Relaxed structures from a DFT study of Si substituting for Ti at the Σ5 (210)[001] symmetric tilt grain boundary in rock-salt TiN

They can include metastable forms and reference structures, such as a clean host or a free molecule. Learned potentials proposed many of the starting structures, and made any amorphous part.

A periodic cell (N104SiTi103), relaxed in r2SCAN with the first 24 atoms held:
208
Lattice="8.4644 0 0 0 9.4634 0 0 0 26.5286" pbc="T T T"
Ti 2.116 4.108 1.014
Ti 6.348 4.108 1.014
N 0 4.194 0.982
N 4.232 4.194 0.982
Ti 0 8.84 1.014
Ti 4.232 8.84 1.014
N 2.116 8.925 0.982
N 6.348 8.925 0.982
N 2.116 2.374 1.881
N 6.348 2.374 1.881
N 0 7.105 1.881
N 4.232 7.105 1.881
N 0 2.374 24.647
N 4.232 2.374 24.647
N 2.116 7.105 24.647
N 6.348 7.105 24.647
Ti 0 4.108 25.515
Ti 4.232 4.108 25.515
N 2.116 4.194 25.547
N 6.348 4.194 25.547
Ti 2.116 8.84 25.515
Ti 6.348 8.84 25.515
N 0 8.925 25.547
N 4.232 8.925 25.547
Ti 4.236 2.418 2.041
Ti 8.461 2.418 2.041
Ti 2.116 7.147 2.04
Ti 6.348 7.147 2.044
N 4.233 0.464 2.799
N 8.463 0.463 2.799
Ti 2.115 0.57 2.774
Ti 6.348 0.567 2.77
N 2.116 5.199 2.807
N 6.348 5.2 2.809
Ti 0 5.293 2.771
Ti 4.231 5.293 2.771
N 0 3.314 3.784
Ti 2.117 3.341 3.808
N 4.232 3.314 3.785
Ti 6.348 3.339 3.816
N 2.116 8.044 3.783
N 6.348 8.046 3.787
Ti 4.234 8.061 3.82
Ti 8.463 8.061 3.82
N 2.116 1.403 4.7
Ti 4.234 1.362 4.729
N 6.348 1.411 4.729
Ti 8.463 1.363 4.729
N 0.001 6.142 4.731
Ti 2.116 6.102 4.74
N 4.231 6.142 4.731
Ti 6.349 6.101 4.751
Ti 0.001 4.227 5.668
N 2.116 4.245 5.71
Ti 4.231 4.227 5.668
N 6.349 4.243 5.719
N 0.001 8.975 5.717
Ti 2.116 8.957 5.669
N 4.232 8.975 5.717
Ti 6.348 8.954 5.675
N 0.002 2.349 6.627
Ti 2.116 2.321 6.579
N 4.23 2.349 6.627
Ti 6.349 2.35 6.633
Ti 0.011 7.083 6.632
N 2.116 7.075 6.629
Ti 4.221 7.084 6.632
N 6.348 7.073 6.636
N 6.348 0.448 7.545
N 2.116 0.466 7.537
N 0 5.176 7.546
N 4.231 5.176 7.546
Ti 4.24 0.482 7.587
Ti 8.457 0.481 7.588
Ti 2.115 5.169 7.645
Ti 6.349 5.193 7.599
N 2.116 3.255 8.441
N 6.348 3.276 8.523
N 0.001 8.017 8.538
N 4.231 8.017 8.538
Ti 6.348 8.049 8.524
Ti 2.116 8.082 8.526
Ti 0.063 3.331 8.553
Ti 4.168 3.331 8.553
Ti 2.116 1.419 9.441
Ti 6.348 1.362 9.438
N 2.116 6.17 9.421
N 0.004 1.387 9.472
N 4.227 1.387 9.472
Ti 0.023 6.031 9.457
Ti 4.208 6.031 9.457
N 6.348 6.115 9.469
N 4.273 4.23 10.405
N 8.423 4.23 10.404
Ti 6.348 4.134 10.46
Ti 0.008 8.867 10.506
N 2.116 8.941 10.456
Ti 4.224 8.867 10.505
N 6.348 8.952 10.462
Ti 4.265 2.336 11.234
Ti 8.43 2.336 11.234
Ti 2.115 6.926 11.198
Ti 6.347 6.993 11.212
N 2.115 2.278 11.286
N 6.347 2.34 11.374
N 0.006 7.013 11.354
N 4.226 7.013 11.353
Ti 6.348 0.598 12.246
Ti 4.252 5.246 12.239
Ti 8.443 5.246 12.239
N 0.006 0.499 12.278
Ti 2.116 0.502 12.269
N 4.224 0.5 12.278
N 2.116 5.204 12.29
N 6.348 5.207 12.285
Si 2.115 3.446 12.582
N 6.347 0.58 14.249
N 2.115 0.52 14.254
Ti 4.236 0.665 14.277
Ti 8.459 0.665 14.277
N 4.239 5.347 14.265
N 8.456 5.346 14.265
Ti 6.347 5.393 14.294
Ti 2.115 5.391 14.369
Ti 2.116 2.407 15.19
N 4.244 2.396 15.18
N 8.451 2.396 15.18
N 2.115 7.145 15.19
N 6.348 7.135 15.158
Ti 6.348 2.344 15.316
Ti 0.005 7.086 15.324
Ti 4.226 7.087 15.324
Ti 4.246 4.208 16.049
Ti 8.449 4.207 16.048
Ti 6.348 8.948 16.045
Ti 2.116 8.984 16.049
N 2.115 4.312 16.097
N 6.347 4.3 16.074
N 4.233 9.038 16.078
N 8.462 9.038 16.078
N 2.116 1.447 17.049
Ti 0.026 1.426 17.088
Ti 4.205 1.425 17.088
N 6.348 1.446 17.055
Ti 2.116 6.179 17.126
N 4.233 6.177 17.066
Ti 6.348 6.165 17.1
N 8.463 6.177 17.065
N 0.001 3.339 18.001
N 4.231 3.338 18.001
Ti 2.115 3.372 17.98
Ti 6.348 3.375 18.008
N 2.116 8.077 18.012
Ti 4.236 8.109 18.02
N 6.348 8.074 18.005
Ti 8.459 8.11 18.02
Ti 2.116 0.504 18.934
Ti 6.348 0.515 18.932
Ti 0.003 5.247 18.938
Ti 4.228 5.248 18.939
N -0.001 0.503 18.987
N 4.231 0.503 18.987
N 2.115 5.224 18.992
N 6.347 5.23 18.989
N 2.116 2.39 19.895
Ti 4.233 2.39 19.902
N 6.348 2.39 19.9
Ti 8.463 2.39 19.903
N -0.001 7.121 19.905
Ti 2.116 7.122 19.909
N 4.232 7.122 19.905
Ti 6.348 7.122 19.908
N 0.001 4.281 20.815
N 4.232 4.281 20.815
N 2.116 9.014 20.82
N 6.348 9.013 20.816
Ti 2.116 4.267 20.869
Ti 6.348 4.265 20.867
Ti 4.232 9.002 20.866
Ti 8.463 9.002 20.866
N 0 1.441 21.802
Ti 2.116 1.403 21.795
N 4.231 1.441 21.802
Ti 6.348 1.402 21.788
Ti 0 6.134 21.789
Ti 4.232 6.134 21.788
N 2.116 6.172 21.806
N 6.348 6.172 21.803
N 2.116 3.337 22.744
N 6.348 3.336 22.745
Ti 0 3.354 22.709
Ti 4.232 3.354 22.709
Ti 2.116 8.087 22.71
N 4.232 8.068 22.745
Ti 6.348 8.088 22.712
N 8.463 8.068 22.746
N 2.116 0.478 23.726
N 6.348 0.479 23.724
N 0 5.21 23.725
N 4.232 5.21 23.724
Ti 0 0.568 23.759
Ti 4.231 0.569 23.759
Ti 2.115 5.298 23.76
Ti 6.347 5.302 23.759
Ti 2.116 2.425 24.484
Ti 6.348 2.425 24.484
Ti 4.233 7.156 24.486
Ti 8.463 7.156 24.486

A periodic cell (N104SiTi103), relaxed in r2SCAN with the first 24 atoms held:
208
Lattice="8.4644 0 0 0 9.4634 0 0 0 26.5286" pbc="T T T"
Ti 2.116 4.108 1.014
Ti 6.348 4.108 1.014
N 0 4.194 0.982
N 4.232 4.194 0.982
Ti 0 8.84 1.014
Ti 4.232 8.84 1.014
N 2.116 8.925 0.982
N 6.348 8.925 0.982
N 2.116 2.374 1.881
N 6.348 2.374 1.881
N 0 7.105 1.881
N 4.232 7.105 1.881
N 0 2.374 24.647
N 4.232 2.374 24.647
N 2.116 7.105 24.647
N 6.348 7.105 24.647
Ti 0 4.108 25.515
Ti 4.232 4.108 25.515
N 2.116 4.194 25.547
N 6.348 4.194 25.547
Ti 2.116 8.84 25.515
Ti 6.348 8.84 25.515
N 0 8.925 25.547
N 4.232 8.925 25.547
Ti 0 2.42 2.049
Ti 2.116 7.15 2.049
Ti 6.348 7.152 2.05
Ti 4.232 2.42 2.05
N 0 0.471 2.812
N 4.232 0.471 2.812
Ti 2.115 0.567 2.772
Ti 6.348 0.566 2.774
N 2.116 5.205 2.82
N 6.348 5.203 2.81
Ti 0.003 5.294 2.772
Ti 4.228 5.294 2.774
N 0 3.323 3.791
Ti 2.115 3.344 3.823
N 4.231 3.323 3.793
Ti 6.348 3.345 3.823
N 2.115 8.058 3.792
Ti 4.233 8.071 3.824
N 6.348 8.056 3.792
Ti 8.463 8.069 3.822
N 2.115 1.423 4.732
N 6.347 1.423 4.734
Ti 6.347 6.112 4.744
N 4.232 6.157 4.741
N 8.463 6.158 4.741
Ti 0 1.384 4.753
Ti 4.231 1.384 4.753
Ti 2.115 6.121 4.758
Ti -0.001 4.245 5.666
Ti 4.231 4.244 5.669
N 2.116 4.256 5.727
N 6.347 4.258 5.724
N 0 8.992 5.725
Ti 2.116 8.983 5.685
N 4.231 8.992 5.729
Ti 6.346 8.969 5.667
N 0 2.362 6.637
N 4.231 2.361 6.642
Ti 6.345 2.362 6.638
N 2.115 7.09 6.644
Ti 4.233 7.103 6.648
N 6.346 7.093 6.636
Ti 2.117 2.347 6.652
Ti 8.462 7.106 6.655
Ti 0.009 0.488 7.612
N 2.116 0.455 7.574
Ti 4.221 0.484 7.622
N 6.346 0.466 7.551
Ti 2.118 5.199 7.633
N 4.232 5.196 7.559
Ti 6.344 5.219 7.603
N 8.461 5.198 7.556
Ti 0.011 3.332 8.516
Ti 4.218 3.331 8.533
N 6.345 3.307 8.53
N 0.005 8.034 8.542
Ti 2.12 8.032 8.473
Ti 6.343 8.08 8.54
N 2.115 3.291 8.556
N 4.221 8.04 8.559
Ti 6.346 1.39 9.447
Ti 2.116 1.407 9.462
N 4.23 1.401 9.498
N 8.463 1.407 9.481
Ti 0.005 6.11 9.461
N 2.115 6.13 9.497
Ti 4.222 6.114 9.46
N 6.345 6.141 9.481
Ti 2.112 4.196 10.518
Ti 6.346 4.182 10.476
N 0.002 4.265 10.455
N 4.22 4.25 10.469
Ti 4.266 8.91 10.527
Ti 8.436 8.885 10.452
N 6.358 8.995 10.485
N 2.117 9.086 10.817
Ti 4.273 2.304 11.239
Ti 8.408 2.351 11.198
Ti 2.116 7.044 11.237
Ti 6.349 7.037 11.226
N 6.352 2.371 11.384
N 4.232 7.086 11.397
N 8.463 7.092 11.391
N 2.107 2.276 11.467
Ti 6.369 0.639 12.244
N 0.074 0.59 12.281
N 4.309 0.577 12.27
Si 1.891 0.714 12.261
N 2.113 5.271 12.291
Ti 4.238 5.346 12.255
N 6.347 5.265 12.284
Ti 8.454 5.356 12.256
N 2.12 0.577 14.009
N 6.359 0.535 14.228
Ti 4.281 0.627 14.241
N 4.232 5.266 14.247
N 8.461 5.266 14.248
Ti 8.411 0.624 14.309
Ti 2.114 5.354 14.278
Ti 6.346 5.35 14.279
N 4.233 2.356 15.125
N 8.463 2.358 15.145
N 2.114 7.091 15.12
N 6.347 7.09 15.142
Ti 2.12 2.305 15.278
Ti 6.345 2.317 15.311
Ti 4.232 7.041 15.299
Ti 8.46 7.039 15.3
Ti 4.233 4.16 16.026
Ti 8.462 4.164 16.031
Ti 2.118 8.892 16.023
Ti 6.346 8.902 16.038
N 4.223 8.993 16.039
N 2.115 4.242 16.054
N 6.346 4.26 16.072
N 0.005 8.992 16.059
N 2.116 1.401 17.021
N 6.346 1.406 17.047
N -0.001 6.138 17.043
N 4.231 6.138 17.041
Ti 0.01 1.392 17.078
Ti 4.221 1.384 17.062
Ti 2.115 6.125 17.072
Ti 6.346 6.119 17.08
N 0 3.305 17.988
Ti 2.117 3.333 17.997
N 4.232 3.303 17.984
Ti 6.346 3.341 18.008
N 2.116 8.038 17.973
N 6.346 8.035 17.992
Ti 0 8.084 17.988
Ti 4.231 8.082 17.99
Ti 2.118 0.488 18.901
Ti 6.346 0.485 18.923
Ti 0.002 5.216 18.92
Ti 4.229 5.218 18.919
N 4.231 0.471 18.97
N 8.463 0.471 18.974
N 2.115 5.2 18.969
N 6.347 5.202 18.977
Ti 0 2.365 19.889
N 2.116 2.364 19.888
Ti 4.231 2.365 19.887
N 6.348 2.365 19.892
Ti 2.116 7.099 19.887
N 4.232 7.099 19.885
Ti 6.347 7.095 19.892
N 8.463 7.099 19.886
N 0 4.26 20.804
N 4.231 4.26 20.803
N 2.116 8.993 20.799
N 6.348 8.993 20.804
Ti 2.116 4.246 20.858
Ti 6.348 4.247 20.859
Ti 0.001 8.977 20.859
Ti 4.23 8.976 20.858
N 0 1.425 21.794
Ti 2.116 1.386 21.775
N 4.231 1.425 21.793
Ti 6.348 1.389 21.776
Ti 0.001 6.118 21.78
Ti 4.23 6.118 21.778
N 2.115 6.159 21.789
N 6.348 6.158 21.793
Ti 0 3.343 22.704
N 2.116 3.326 22.737
Ti 4.232 3.343 22.704
N 6.348 3.326 22.739
N 0 8.057 22.738
Ti 2.116 8.076 22.704
N 4.231 8.057 22.738
Ti 6.348 8.077 22.702
N 2.116 0.473 23.717
N 6.348 0.473 23.718
N 0 5.204 23.72
N 4.232 5.204 23.719
Ti 0 0.565 23.755
Ti 4.231 0.565 23.754
Ti 2.116 5.298 23.753
Ti 6.348 5.297 23.752
Ti 2.116 2.421 24.479
Ti 6.348 2.421 24.48
Ti 0 7.154 24.479
Ti 4.232 7.154 24.478

A periodic cell (N104SiTi103), relaxed in r2SCAN with the first 24 atoms held:
208
Lattice="8.4644 0 0 0 9.4634 0 0 0 26.5286" pbc="T T T"
Ti 2.116 4.108 1.014
Ti 6.348 4.108 1.014
N 0 4.194 0.982
N 4.232 4.194 0.982
Ti 0 8.84 1.014
Ti 4.232 8.84 1.014
N 2.116 8.925 0.982
N 6.348 8.925 0.982
N 2.116 2.374 1.881
N 6.348 2.374 1.881
N 0 7.105 1.881
N 4.232 7.105 1.881
N 0 2.374 24.647
N 4.232 2.374 24.647
N 2.116 7.105 24.647
N 6.348 7.105 24.647
Ti 0 4.108 25.515
Ti 4.232 4.108 25.515
N 2.116 4.194 25.547
N 6.348 4.194 25.547
Ti 2.116 8.84 25.515
Ti 6.348 8.84 25.515
N 0 8.925 25.547
N 4.232 8.925 25.547
Ti 0 2.419 2.048
Ti 4.231 2.421 2.046
Ti 2.116 7.15 2.042
Ti 6.348 7.149 2.04
N -0.001 0.478 2.815
N 4.231 0.472 2.806
Ti 2.114 0.56 2.765
Ti 6.349 0.56 2.764
N 2.115 5.201 2.807
N 6.348 5.201 2.806
Ti 4.232 5.298 2.776
Ti 8.463 5.302 2.773
Ti 2.117 3.345 3.819
N 4.231 3.325 3.787
Ti 6.345 3.345 3.817
N 8.463 3.327 3.786
Ti -0.001 8.079 3.822
N 2.115 8.056 3.789
Ti 4.231 8.074 3.817
N 6.347 8.056 3.787
N 2.115 1.425 4.73
Ti 4.23 1.382 4.741
N 6.347 1.425 4.727
Ti 2.117 6.117 4.735
Ti 6.344 6.117 4.734
N 4.23 6.157 4.73
N 8.463 6.158 4.733
Ti -0.001 1.397 4.766
Ti -0.001 4.247 5.683
Ti 4.229 4.244 5.666
N 2.114 4.264 5.723
N 6.348 4.266 5.718
Ti 2.117 8.98 5.672
N 4.23 8.988 5.711
Ti 6.343 8.98 5.671
N 8.463 8.987 5.718
Ti 2.107 2.369 6.64
N 4.229 2.364 6.623
Ti 6.352 2.378 6.631
N 8.462 2.357 6.64
Ti 0.002 7.083 6.643
N 2.116 7.097 6.641
Ti 4.226 7.097 6.621
N 6.345 7.095 6.636
N 2.109 0.468 7.549
N 6.347 0.456 7.532
N 4.23 5.206 7.546
Ti 4.233 0.488 7.586
Ti 8.456 0.459 7.576
Ti 2.102 5.216 7.612
Ti 6.359 5.216 7.604
N 8.463 5.204 7.572
Ti 0.006 3.325 8.464
N 2.112 3.31 8.543
Ti 4.227 3.342 8.508
N 6.35 3.304 8.523
N 4.227 8.036 8.528
Ti 2.118 8.082 8.549
Ti 6.339 8.058 8.548
N 8.462 8.055 8.548
Ti 2.156 1.393 9.432
Ti 6.291 1.363 9.393
Ti 8.463 6.206 9.428
N 4.232 1.399 9.464
N 8.452 1.452 9.549
N 2.101 6.134 9.492
Ti 4.235 6.108 9.453
N 6.355 6.141 9.486
Ti 6.288 4.234 10.45
Ti 2.181 4.148 10.509
N 4.239 4.253 10.46
Ti 0.004 8.882 10.494
Ti 4.227 8.894 10.49
N 2.11 9.006 10.48
N 6.347 8.99 10.463
N 0.008 3.969 10.676
Si 8.225 2.25 11.113
Ti 4.273 2.318 11.198
Ti 2.099 7.037 11.235
Ti 6.366 7.046 11.243
N 6.426 2.344 11.305
N 2.201 2.357 11.323
N 0.003 7.102 11.44
N 4.228 7.09 11.388
Ti 6.276 0.597 12.247
Ti 2.181 0.673 12.222
N 0.007 0.885 12.201
N 4.239 0.564 12.279
N 6.346 5.249 12.284
Ti 0 5.336 12.265
N 2.119 5.259 12.286
Ti 4.236 5.36 12.262
N 2.099 0.541 14.223
N 6.361 0.527 14.229
N -0.001 5.267 14.243
Ti 4.228 0.62 14.286
Ti 0.002 0.662 14.253
N 4.231 5.275 14.252
Ti 2.119 5.356 14.284
Ti 6.344 5.358 14.28
N 4.23 2.36 15.149
N 8.462 2.356 15.144
N 2.115 7.094 15.143
N 6.346 7.094 15.148
Ti 2.12 2.311 15.31
Ti 6.34 2.308 15.308
Ti 4.232 7.048 15.311
Ti 8.461 7.052 15.301
Ti 4.231 4.17 16.036
Ti 8.462 4.174 16.032
Ti 2.112 8.904 16.032
Ti 6.35 8.903 16.038
N 2.115 4.26 16.072
N 6.345 4.258 16.069
N 4.23 8.992 16.073
N 8.463 9 16.058
N 2.115 1.407 17.048
N 6.347 1.407 17.048
N 8.463 6.141 17.046
Ti 4.231 1.391 17.084
Ti 8.462 1.386 17.079
Ti 2.112 6.125 17.084
N 4.231 6.14 17.05
Ti 6.348 6.124 17.084
Ti 2.113 3.345 18.011
N 4.231 3.307 17.994
Ti 6.348 3.344 18.01
N 8.463 3.309 17.992
N 2.114 8.04 17.992
N 6.348 8.039 17.994
Ti -0.001 8.079 18.005
Ti 4.23 8.077 18.009
Ti 2.114 0.487 18.924
Ti 6.348 0.488 18.924
Ti 4.231 5.218 18.927
Ti 8.463 5.219 18.925
N 4.23 0.473 18.982
N 8.463 0.473 18.981
N 2.114 5.205 18.981
N 6.347 5.204 18.981
N 2.115 2.367 19.895
Ti 4.231 2.368 19.897
N 6.347 2.367 19.895
Ti 8.463 2.366 19.895
Ti 2.114 7.1 19.895
N 4.231 7.099 19.895
Ti 6.348 7.1 19.895
N 8.463 7.099 19.894
N -0.001 4.262 20.809
N 4.231 4.262 20.81
N 2.115 8.994 20.809
N 6.348 8.994 20.809
Ti 2.115 4.248 20.864
Ti 6.347 4.248 20.864
Ti 4.231 8.979 20.866
Ti 8.463 8.979 20.865
Ti 2.114 1.389 21.78
N 4.231 1.426 21.798
Ti 6.348 1.389 21.78
N 8.463 1.426 21.799
Ti 4.231 6.121 21.781
Ti 8.463 6.12 21.782
N 2.115 6.159 21.797
N 6.347 6.159 21.798
Ti -0.001 3.345 22.708
N 2.115 3.327 22.742
Ti 4.232 3.344 22.708
N 6.347 3.326 22.742
Ti 2.115 8.076 22.708
N 4.231 8.058 22.742
Ti 6.348 8.076 22.708
N 8.463 8.058 22.741
N 2.116 0.473 23.721
N 6.348 0.473 23.721
N 0 5.205 23.722
N 4.232 5.205 23.722
Ti 4.231 0.565 23.756
Ti 8.463 0.565 23.758
Ti 2.115 5.297 23.757
Ti 6.348 5.297 23.757
Ti 2.116 2.421 24.482
Ti 6.348 2.421 24.482
Ti 0 7.153 24.482
Ti 4.232 7.153 24.482

A slab (N104SiTi103), relaxed in r2SCAN with the first 24 atoms held:
208
Lattice="8.4644 0 0 0 9.4634 0 0 0 37.59" pbc="T T F"
N 0.002 2.404 16.917
N 4.234 2.404 16.917
N 2.118 7.136 16.917
N 6.35 7.136 16.917
Ti 0.002 4.137 17.78
Ti 4.234 4.137 17.78
N 2.118 4.226 17.819
N 6.35 4.226 17.819
Ti 2.118 8.869 17.78
Ti 6.35 8.869 17.78
N 0.002 8.958 17.819
N 4.234 8.958 17.819
Ti 2.118 4.101 19.817
Ti 6.35 4.101 19.817
N 0.002 4.18 19.779
N 4.234 4.18 19.779
Ti 0.002 8.833 19.817
Ti 4.234 8.833 19.817
N 2.118 8.911 19.779
N 6.35 8.911 19.779
N 2.118 2.36 20.672
N 6.35 2.36 20.672
N 0.002 7.091 20.672
N 4.234 7.091 20.672
N 2.117 0.586 6.494
N 6.35 0.586 6.494
N 0.001 5.318 6.494
N 4.234 5.318 6.494
Ti 0.001 0.62 6.674
Ti 4.233 0.62 6.674
Ti 2.116 5.352 6.674
Ti 6.349 5.352 6.674
N 0.001 2.355 7.429
N 4.233 2.355 7.429
N 2.117 7.087 7.429
N 6.349 7.087 7.429
Ti 2.117 2.287 7.564
Ti 6.349 2.287 7.564
Ti 0.001 7.019 7.564
Ti 4.233 7.019 7.564
Ti 0.001 4.176 8.279
Ti 4.233 4.176 8.279
N 2.117 4.291 8.341
N 6.349 4.291 8.341
Ti 2.117 8.907 8.279
Ti 6.349 8.907 8.279
N 0.001 9.023 8.341
N 4.233 9.023 8.341
N 2.117 1.428 9.331
N 6.349 1.428 9.331
N 0.001 6.16 9.331
N 4.233 6.16 9.331
Ti 0.001 1.435 9.385
Ti 4.233 1.435 9.385
Ti 2.117 6.166 9.385
Ti 6.349 6.166 9.385
Ti 2.117 3.397 10.248
Ti 6.349 3.397 10.248
Ti 0.001 8.128 10.248
Ti 4.233 8.128 10.248
N 0.001 3.342 10.267
N 4.233 3.342 10.267
N 2.117 8.073 10.267
N 6.349 8.073 10.267
Ti 2.116 0.506 11.205
Ti 6.349 0.506 11.205
Ti 0 5.237 11.206
Ti 4.233 5.237 11.206
N 0.001 0.501 11.26
N 4.233 0.501 11.26
N 2.117 5.233 11.26
N 6.349 5.233 11.26
Ti 0.001 2.394 12.173
N 2.117 2.397 12.162
Ti 4.233 2.394 12.173
N 6.349 2.397 12.162
N 0.001 7.129 12.162
Ti 2.117 7.126 12.173
N 4.233 7.129 12.162
Ti 6.349 7.126 12.173
N 0.001 4.292 13.082
Ti 2.117 4.281 13.138
N 4.233 4.292 13.082
Ti 6.349 4.281 13.138
Ti 0.001 9.013 13.138
N 2.117 9.023 13.081
Ti 4.233 9.013 13.138
N 6.349 9.023 13.081
Ti 2.117 1.412 14.069
Ti 6.349 1.413 14.069
N 0.001 1.459 14.07
N 4.233 1.459 14.07
Ti 0.001 6.144 14.069
Ti 4.233 6.144 14.069
N 2.117 6.19 14.07
N 6.349 6.19 14.07
Ti 0.001 3.374 14.97
N 2.117 3.355 15.014
Ti 4.233 3.374 14.97
N 6.349 3.355 15.014
N 0.001 8.087 15.014
Ti 2.117 8.106 14.971
N 4.233 8.087 15.014
Ti 6.349 8.106 14.971
N 2.117 0.5 15.995
N 6.349 0.5 15.995
Ti 0.002 0.594 16.031
Ti 4.234 0.594 16.031
N 0.001 5.232 15.995
N 4.233 5.232 15.995
Ti 2.118 5.326 16.032
Ti 6.35 5.326 16.032
Ti 2.118 2.451 16.754
Ti 6.35 2.451 16.755
Ti 0.001 7.183 16.754
Ti 4.234 7.183 16.754
Ti -0.001 2.41 20.835
Ti 4.236 2.41 20.836
Ti 2.118 7.141 20.834
Ti 6.35 7.141 20.839
N 0.001 0.454 21.597
N 4.235 0.454 21.596
Ti 2.119 0.561 21.564
Ti 6.35 0.557 21.56
N 2.118 5.188 21.602
N 6.35 5.188 21.601
Ti 0.004 5.286 21.563
Ti 4.233 5.286 21.563
N 0.002 3.311 22.582
Ti 2.117 3.329 22.609
N 4.235 3.31 22.582
Ti 6.351 3.331 22.619
N 2.118 8.041 22.58
N 6.351 8.041 22.583
Ti 0.002 8.059 22.626
Ti 4.234 8.059 22.626
N 2.118 1.404 23.502
Ti 4.239 1.361 23.514
N 6.35 1.412 23.527
Ti 8.462 1.361 23.514
N 0.002 6.144 23.527
Ti 2.119 6.097 23.52
N 4.234 6.144 23.528
Ti 6.35 6.096 23.525
Ti 0.007 4.234 24.461
N 2.119 4.247 24.505
Ti 4.23 4.234 24.461
N 6.351 4.245 24.515
N 0.004 8.98 24.518
Ti 2.118 8.966 24.466
N 4.233 8.98 24.518
Ti 6.352 8.962 24.469
Ti 2.12 2.329 25.392
N 0.006 2.351 25.421
N 4.231 2.351 25.422
Ti 6.35 2.354 25.445
Ti 0.012 7.082 25.435
N 2.119 7.087 25.427
Ti 4.226 7.082 25.436
N 6.351 7.082 25.434
N 2.119 0.482 26.34
N 6.351 0.46 26.34
N 0.004 5.184 26.332
N 4.233 5.184 26.332
Ti 0.007 0.483 26.388
Ti 4.231 0.483 26.388
Ti 2.119 5.177 26.443
Ti 6.35 5.2 26.385
N 2.119 3.277 27.242
N 6.351 3.293 27.321
N 0.004 8.035 27.333
N 4.234 8.035 27.333
Ti 6.351 8.095 27.35
Ti 0.049 3.364 27.364
Ti 4.19 3.364 27.364
Ti 2.119 8.118 27.357
Ti 6.351 1.385 28.225
Ti 2.119 1.467 28.232
Ti 0.039 6.082 28.217
Ti 4.198 6.082 28.216
N 6.351 6.127 28.246
N 2.119 6.177 28.217
N 0.01 1.403 28.271
N 4.229 1.403 28.272
N 4.277 4.247 29.207
N 8.425 4.247 29.208
Ti 6.351 4.097 29.266
Ti 0.012 8.856 29.334
Ti 4.226 8.856 29.335
N 2.119 8.977 29.279
N 6.351 8.966 29.262
Ti 2.119 6.894 30.022
Ti 6.351 6.948 30.014
Ti 0.005 2.29 30.08
N 2.12 2.33 30.134
Ti 4.233 2.29 30.08
N 0.008 7.004 30.145
N 4.23 7.004 30.146
N 6.352 2.317 30.165
Ti 6.352 0.577 30.922
Ti 4.261 5.203 30.88
Ti 8.442 5.203 30.88
Ti 2.119 0.546 30.953
N 6.351 5.223 31.035
N 0.01 0.528 31.077
N 4.228 0.528 31.076
N 2.119 5.268 31.134
Si 2.12 3.549 31.55
